Simulation summary

Task: estimate the PBEsol+U result for Cu substituting for Zn (site 2 of 2) in Mg2Zn3O5 (space group R-3m) (1 in 12).
Answer: net spin magnetic moment per cell 1 μB and maximum local spin moment 0.666 μB

Q: What does PBEsol give for a neutral Se vacancy in HfZrSe2Te2 (space group P2/m) (24-atom cell, from the pure elements)?
A: The E_form is 2.86 eV.

Task: estimate the r2SCAN result for NiIn₂(101) (space group I4/mcm) (t_film = 10.5 Å) (remark: doubtful: it includes the strain energy of another functional's geometry).
Answer: surface energy γ 0.80 J/m²

Q: What does PBEsol give for Sc₃InAlN₅ (space group I4mm)?
A: The unit cell dimension a is 3.150 Å, the c-axis lattice parameter is 22.23 Å, the mass density is 5.219 g/cm³, the mean NN distance is 2.130 Å and the shortest interatomic distance is 2.021 Å.

Q: What does PBEsol give for a neutral missing Hf atom (v_Hf) in a sheet of HfSe₂ (in-plane strain εxx = εyy = +1%, 36 atoms per cell)?
A: The WF is 6.01 eV.

Task: estimate the revPBE result for RhCo(112̄0) (space group P6̄m2) (t_film = 6.6 Å) (remark: doubtful: it includes the strain energy of another functional's geometry).
Answer: surface energy γ 2.34 J/m²

Q: What does r2SCAN give for ordered InP₀.₇₅Sb₀.₂₅ (space group P4̄3m)?
A: The unit cell dimension a is 6.068 Å, the mass density is 5.009 g/cm³, the mean NN distance is 2.609 Å and the average bond length from P to its 4 closest atoms is 2.589 Å.

Q: What does SevenNet-l3i5 (machine-learned potential) give for B-site S (S_B) (site 2 of 4) in ordered W₀.₅Mo₀.₅B₂ (space group R3m) (1 in every 16 substituted)?
A: The ΔE_sub is 1.87 eV.

Task: estimate the HSE06@PBE result for HfSnO4 (space group I41md).
Answer: calculated direct band gap 4.086 eV

Q: What does RPBE give for the (001) surface of karrooite (MgTi2O5) (space group Cmcm) (5.1 Å film)?
A: The E_vac − E_CBM is 2.89 eV.

Task: estimate the PBE0@PBE result for a 2D sheet of NaGeI₃ (space group P2₁/m) (1L).
Answer: ionization energy 6.91 eV

Q: What does PET-MAD-S 1.6 (machine-learned potential) give for In₂Ga₂Sb₃P (space group Fmm2)?
A: The bulk modulus is 50 GPa.